Calculated properties

crystal & symmetry & case & functional & remark & result \\
\hline
baddeleyite (ZrO2) & - & Ta substitutional on Zr, charge 0, spin 1/2, about C1 symmetry, nucleus: O with 1 Ta at 2.15 Å and 3 Zr at 2.18 to 2.29 Å, 2.15 Å from the atom with the most spin & r2SCAN on HSE06 geometries & - & ¹⁷O quadrupole coupling constant -1.11 MHz; N↑ − N↓ in the atom's Voronoi cell 0.039 electrons \\
α-cristobalite SiO2(101) with 2.4 OSiMe3 and 2.4 OH per nm² & - & C atom (in a molecule with no bond to the surface; bonded to 2 O and C) of intact adsorbed tBuCOOH, coverage 0.61 per nm² & r2SCAN ΔSCF on r2SCAN+rVV10 geometries & its lab check passed, but had no case like this; one of several forms of this termination; at best metastable, as a reacted form is lower & C 1s core ionization energy (relative to the vacuum level of the surface with no adsorbate, calibrated using one experimental peak) 293.71 eV \\
CH3C(O)2CHC(C)O* → CH3C(O)O* + CHC(C)O* on Ir(100) & - & - & r2SCAN+rVV10//rev-vdW-DF2 & not checked against measurements & ΔEr (each adsorbed species calculated separately) -0.75 eV \\
cubic TiC (titanium carbide) & Fm-3m, #225 & Ir interstitial & PBEsol on r2SCAN geometries & not checked against measurements; it pushes an atom of C off its site & solution energy of Ir relative to bulk Ir 7.66 eV \\
amorphous HfO2 with an OH coverage of 6.7 nm⁻² & - & etch step *Hf + *OH + HCl(g) → *Hf-Cl + H2O(g) (HCl turning OH into H2O), 1.19 nm² supercell & RPBE//r2SCAN+rVV10 & not checked against measurements; a barrierless path may exist; a higher saddle may lie on the way; a lower path may exist; one patch of a glass that a learned potential made; the saddle covers only a later part of the step; the saddle covers only part of the step & barrier for the reverse step, starting from the adsorbed products 0.03 eV \\
solid C12H37B2N5Si2 (SMILES CN(C)B(N[Si](C)(C)C)N(B(N(C)C)N(C)C)[Si](C)(C)C) & - & P21/c phase, molecular solid, 4 formula units in each primitive cell & rev-vdW-DF2 & this method missed its lab check on differences between like compounds; probably too high, as the crystal has no thermal expansion or disorder & entropy change from crystal to vapour at 298 K and a pressure of 1 bar 242 J/(mol K) \\
InAl3As4 & P-43m & H on As's site, an ordered alloy, with the pure elements as reservoirs & rev-vdW-DF2 with HSE06 band edges & not checked against measurements & defect formation energy E^f for a mid-gap Fermi level 2.68 eV; favored charge state for the Fermi level at the gap center 0.00 e \\
amorphous Ga2O3 & - & Ga atom (neighbours O at 1.82, 1.85 and 1.87 Å; H at 1.54 Å; nearest metal Ga at 3.08 Å; 1.54 Å from the defect) at an O vacancy holding one H (charge +1; as H on metal; the missing O was bonded to 3 Ga; nearest metals Ga at 1.8 Å, Ga at 2.1 Å, Ga at 2.4 Å, Ga at 3.2 Å and Ga at 3.5 Å) & r2SCAN ΔSCF & not checked against measurements; a learned potential made the glass; without the cell's charged background, about 0.2 eV higher per unit of positive charge & Ga 2p core-level shift (CLS) from the mean Ga binding energy in the pristine film 0.02 eV \\